Calculations on the (001) orthorhombic CoTi surface (Cmcm) (film 7.9 angstroms in thickness) with vdW-DF3-opt1 yield a near-Fermi-level density of states (DOS, window half-width ≈ 0.2 eV) of 0.895 states/eV per atom.
With HISS, we obtain for P-site S (S_P) in rhombohedral Y8GeP3Se4 (R-3m) (site fraction 1/6) a near-Fermi-level density of states (DOS, window half-width ≈ 0.4 eV) of 0.271 states/eV per atom.
Calculations on a neutral Al vacancy defect (Vac_Al) (site 1 of 2) in tetragonal Al2InZr (I-4m2) (36-atom supercell) with PBEsol yield a near-Fermi-level density of states (DOS, window half-width ≈ 0.4 eV) of 0.462 states/eV per atom.
Calculations on Pd substituting for Cu (site 2 of 5) in Co3Ni2Cu5 (P3m1) (5% Pd) with PBEsol yield a near-Fermi-level density of states (DOS, window half-width ≈ 0.4 eV) of 0.761 states/eV per atom and a largest on-site spin moment of 1.749 μB.
Calculations on the (10-10) epsilon-In2S3 surface (film 7.6 angstroms in thickness) with PET-OMAD-S (machine-learned potential) yield a surface formation energy of 0.31 J/m².
With TM, we obtain for a neutral W vacancy defect (Vac_W) (site 2 of 3) in orthorhombic ordered TaW2.5Mo0.5 (Pbam) (vs. pure elements, 32 atoms/cell) (remark: doubtful: it includes the strain energy of another functional's geometry) a ΔEf of 5.22 eV.
Calculations on a neutral Si-on-Li antisite defect (Si_Li) in tetragonal SrLi2SiO4 (I-42m) (32-atom supercell) with DD-r2SCANH yield a theoretical largest energy gap near the Fermi level of 3.968 eV, a theoretical highest occupied to lowest unoccupied eigenvalue gap of 3.968 eV, a total spin magnetic moment of the cell of 1 μB and a largest on-site spin moment of 0.261 μB.
Calculations on neutral F in an interstitial position (F_i) in rhombohedral Bi2AgRuO6 (R3) (vs. pure elements, 30 atoms/cell) with r2SCAN+D3(BJ) (remark: doubtful: it includes the strain energy of another functional's geometry) yield a ΔEf of -1.33 eV.
Calculations on a neutral O vacancy defect (Vac_O) (site 3 of 4) in tetragonal Lu2Si2O7 (P41212) (vs. pure elements, 44 atoms/cell) with rev-vdW-DF2 (remark: doubtful: it includes the strain energy of another functional's geometry) yield a ΔEf of 5.80 eV.
With BEEF-vdW, we obtain for Hf6Zr2C4N (C2/m) (remark: doubtful: it includes the strain energy of another functional's geometry) a formation enthalpy of -0.93 eV/atom.
Calculations on a two-dimensional crystal of orthorhombic SiAs2 (3-layer) with HSE06+D3 yield an energy of cleavage of 0.26 J/m².
Calculations on orthorhombic GaBN2 (Amm2) with HSE06 yield a theoretical bandgap energy of 3.92 eV.